First-principles data

Formula & Symmetry & Method & Enthalpy of formation [eV atom⁻¹] \\
\hline
magnesium zinc sulfide (MgZn$_3$S$_4$) & Amm2 & SevenNet-0 (machine-learned potential) & -0.95 \\